Compound; Case; Method; Remark; ¹⁷O quadrupole coupling C_Q (eQV_zz/h) [MHz]
amorphous InGaZnO4 (cooled at 3 K/ps); O atom (bonded to 2 In and 1 Ga at 1.83 to 2.20 Å), defect-free, quenched sample 1; HSE06 on r2SCAN geometries; "such values missed their lab check; a learned potential made the glass"; -5.29